## MgCd2Te3 (Cc)
r²SCAN+rVV10 results
density ρ: 5.12 g/cm3
energy relative to competing phases: 2 meV/atom
atomisation energy per atom: 2.68 eV/atom

## Ge7As5 (Pbam, No. 55)
r2SCAN results
formation enthalpy: -0.04 eV/atom

## In8Sc7CaTe16 (C2/m, No. 12)
r²SCAN+rVV10 results
formation enthalpy: -0.99 eV/atom

## Au2SrO4 (I41/a, No. 88)
r2SCAN results
formation enthalpy: -1.24 eV/atom